We ran r²SCANh on a neutral vacant S site in orthorhombic Ca15PoS14 (Immm) and found that its ΔM_tot per vacancy is 0.00 μB. We ran r²SCAN on ThAgPO (C2/m) and found that its E_f is -2.0 eV per atom. We ran HSE06+D3 on LiBiF6 (P-3) and found that its calculated E_g (direct) is 2.59 eV, its calculated band gap with SOC is 2.61 eV, its D_calc is 5.26 g/cm³ and its energy above the convex hull of competing phases is 71 meV/atom. We ran r²SCAN with spin-orbit coupling on MgPdTe (F-43m) and found that its signed inversion gap at the r2SCAN level (positive if normal, negative if inverted) is -1.41 eV.